First-principles data

* interstitial O near the interface of Al2O3 on Ga-terminated GaAs(001), 1.0 Å into the amorphous Al2O3 from interface 2, the lower cation-terminated (001) face of GaAs against Al2O3, bonded to 1 Al + 2 Ga at charge +2, bonded to 1 Al + 2 Ga at charge -2: r²SCAN (remark: one site in one model; shallow levels aren't counted; includes a wider rearrangement of the stack; the defect moves or rebonds away from this site) stable charge with the Fermi level at the VBM of GaAs 0.00 e, stable charge with the Fermi level at the CBM of GaAs -2 e